Simulation summary

Q: What does HSE06 ΔSCF on r2SCAN geometries give for the O_N-H_i complex in BN (boron nitride) (F-43m, #216) (charge 0, atom: O with 3 B at 1.55 Å, part of the defect) (remark: such values missed their lab check)?
A: The O 1s core-level binding energy shift relative to substitutional O on the N site in charge state +1 is -1.60 eV.

Q: What does HSE06 ΔSCF on r2SCAN+rVV10 geometries give for a C atom (in C8H11O2Si; bonded to H and 2 C; one of 5 alike) of the adsorbed product of the step O-H* + SiPh(OMe)3 → O-SiPh(OMe)2* + MeOH on α-cristobalite SiO2(101) surface with 4.9 single silanol groups per nm² (adsorption density 0.61 nm⁻²) (remark: not checked against measurements; the product may have lower forms)?
A: The core-level C 1s binding-energy shift (relative to C bonded to H and 2 C in gaseous SiPh(OMe)3, 1.39 and 1.40 Å from its heavy neighbours) is 0.33 eV.

Q: What does HSE06 ΔSCF on r2SCAN geometries give for an O atom (neighbours In at 2.08 Å (which has 4 O), In at 2.09 Å (5 O), In at 2.21 Å (6 O); 2.28 Å from the defect) at an O vacancy (charge +2; the missing O was bonded to 4 In; nearest metals In at 2.3 Å, In at 2.3 Å, In at 2.6 Å, In at 2.6 Å and In at 3.3 Å) in amorphous In-Ga-Zn oxide (In:Ga:Zn = 4:2:3) (remark: not checked against measurements; a learned potential made the glass; without the cell's charged background, about 0.2 eV higher per unit of positive charge)?
A: The ΔEB(O 1s) with respect to the pristine-film O average is 0.06 eV.

Q: What does ωB97M-V/SMD//B3LYP-D4 with no outer waters give for the aqueous conversion of [Ni(NH3)3(OH)(H2O)2]⁺ (octahedral, triplet) to [Ni(NH3)3(OH)(H2O)]⁺ (square pyramidal, triplet) (balanced by liquid water) (remark: not checked against measurements)?
A: The standard ΔG at 25 °C is 0.3 kJ mol⁻¹.